First-principles data

[r2SCAN] quartz (SiO2) (P3221), substitutional bismuth on the silicon site (Bi_Si), charge +1, atom: O with 1 Si at 1.67 Å and 1 Bi at 1.97 Å, 2.0 Å from the defect: ground-state q_Bader(O) = -1.25 e